{"compound": "rhombohedral ScF3", "space_group": "R-3c", "method": "RPBE//rev-vdW-DF2", "remark": "not checked against measurements; has imaginary modes", "ΔE_f [eV atom⁻¹]": -3.9, "expt.": "ScF3 (Pm-3m): formation enthalpy = -389.4 kcal/mol (298 K)"}
{"compound": "an isolated pair of neutral K and As atoms", "system": "lowest electronic state found, relative to the separate atoms", "method": "scalar-relativistic ωB97M-V", "remark": "not checked against measurements", "pair interaction energy at an interatomic distance of 0.2 Å [eV]": 11524.3, "pair interaction energy at an interatomic distance of 0.25 Å [eV]": 7036.7, "pair interaction energy at an interatomic distance of 0.3 Å [eV]": 4559.9, "pair interaction energy at an interatomic distance of 0.35 Å [eV]": 3124.2, "pair interaction energy at an interatomic distance of 0.4 Å [eV]": 2243.9, "pair interaction energy at an interatomic distance of 0.45 Å [eV]": 1644.1}
{"compound": "SiO2/Si(001) stack (structure 2)", "system": "Si atom (bonded to 3 Si at 2.35 to 2.39 Å; 0.0 Å from the defect's centre; 0.9 Å into the Si from the interface) at a Si dangling bond (backed by three Si, a centre of the Pb family) (charge -1; 0.9 Å into the Si from the interface) in a stack", "method": "HSE06 ΔSCF", "remark": "atoms' shifts narrowly missed their lab check; one small model of the interface; the frozen core made Si's shifts 12% too large in test molecules", "ΔE_B(Si 2p) relative to the same atom in the defect-free system [eV]": -1.62}
{"compound": "the hcp Ru(0001) / about 10 Å of melt-quenched Ta3SiN2 / hcp Ru(0001) junction", "system": "mean of 3 small samples, listed from the bottom up, close-packed rows parallel", "method": "r²SCAN", "remark": "this method missed its lab check; a learned potential made the glass", "rigid-separation work at the weakest cleavage plane [J/m^2]": 4.39, "relaxed work of separation at the weakest unrelaxed cut [J/m^2]": 3.02}